Simulation summary

compound  space group  case  functional  remark  result
monoclinic Ga$_{2}$O$_{3}$  -  interstitial Au atom (Au$_{\mathrm{i}}$)  DFT-r2SCAN  the guest may have taken a host atom's site; this charge state isn't settled  distance from the Au atom to its nearest neighbour, O (charge +4) 1.92 Å
alpha-quartz SiO$_{2}$  -  interstitial Au atom (Au$_{\mathrm{i}}$)  DFT-HSE06  -  distance from the Au atom to its nearest neighbour, O (charge +2) 2.03 Å; distance from the Au atom to its nearest neighbour, O (charge +1) 2.07 Å; distance from the Au atom to its nearest neighbour, Si (charge -1) 2.31 Å
rhombohedral LaAlO3  R-3c  Au on Al's site  DFT-r2SCAN  this charge state isn't settled  distance from the Au atom to its nearest neighbour, O (charge +2) 1.97 Å; displacement of the Au atom from the lattice site (charge +2) 0.00 Å; distance from the Au atom to its nearest neighbour, O (charge +1) 1.98 Å; displacement of the Au atom from the lattice site (charge +1) 0.00 Å; distance from the Au atom to its nearest neighbour, O (charge 0) 2.09 Å; displacement of the Au atom from the lattice site (charge 0) 0.00 Å
ZnInGaO$_{4}$  R3m, #160  interstitial Au atom (Au$_{\mathrm{i}}$)  DFT-HSE06  the guest may have taken a host atom's site; this charge state isn't settled  distance from the Au atom to its nearest neighbour, O (charge +3) 1.95 Å
ZrO$_{2}$  P4$_{2}$/nmc, #137  interstitial Au atom (Au$_{\mathrm{i}}$)  DFT-HSE06  this charge state isn't settled  distance from the Au atom to its nearest neighbour, O (charge +4) 1.96 Å; distance from the Au atom to its nearest neighbour, O (charge +3) 1.96 Å; distance from the Au atom to its nearest neighbour, O (charge +1) 2.28 Å; distance from the Au atom to its nearest neighbour, O (charge -3) 2.31 Å
tetragonal rutile SnO$_{2}$  -  interstitial Au atom (Au$_{\mathrm{i}}$)  DFT-HSE06  -  distance from the Au atom to its nearest neighbour, O (charge +4) 1.94 Å; distance from the Au atom to its nearest neighbour, O (charge +3) 1.94 Å; distance from the Au atom to its nearest neighbour, O (charge +2) 1.99 Å; distance from the Au atom to its nearest neighbour, O (charge +1) 1.98 Å
HfO2  Pca21  Au on Hf's site  DFT-r2SCAN  -  distance from the Au atom to its nearest neighbour, O (charge -3) 2.07 Å; displacement of the Au atom from the lattice site (charge -3) 1.04 Å
cubic Y$_{2}$O$_{3}$  Ia$\bar{3}$, #206  Au at the Y position (AuY), Wyckoff 24d, CN = 6 (O), d$_{avg}$ = 2.28 Å  DFT-r2SCAN  -  distance from the Au atom to its nearest neighbour, O (charge +1) 2.03 Å; displacement of the Au atom from the lattice site (charge +1) 0.11 Å; distance from the Au atom to its nearest neighbour, O (charge -2) 2.03 Å; displacement of the Au atom from the lattice site (charge -2) 1.19 Å
distorted-rutile NbO$_{2}$  I4$_{1}$/a, #88  interstitial Au atom (Au$_{\mathrm{i}}$)  DD-RSH-CAM  this charge state isn't settled  distance from the Au atom to its nearest neighbour, O (charge +3) 2.02 Å; distance from the Au atom to its nearest neighbour, O (charge +2) 2.00 Å; distance from the Au atom to its nearest neighbour, O (charge +1) 2.01 Å
inverse spinel Zn$_{2}$SnO$_{4}$  P4$_{1}$22, #91  Au at the Sn position (AuSn)  DD-RSH-CAM  this charge state isn't settled  distance from the Au atom to its nearest neighbour, O (charge -2) 2.14 Å; displacement of the Au atom from the lattice site (charge -2) 0.03 Å
sinoite (Si$_{2}$ON$_{2}$)  -  Au at the Si position (AuSi)  DFT-r2SCAN  this charge state isn't settled  distance from the Au atom to its nearest neighbour, O (charge +1) 1.94 Å; displacement of the Au atom from the lattice site (charge +1) 0.37 Å
bixbyite In2O3  Ia-3  interstitial Au  DFT-r2SCAN  -  distance from the Au atom to its nearest neighbour, O (charge +4) 2.06 Å; distance from the Au atom to its nearest neighbour, O (charge +2) 2.02 Å; distance from the Au atom to its nearest neighbour, O (charge +1) 2.02 Å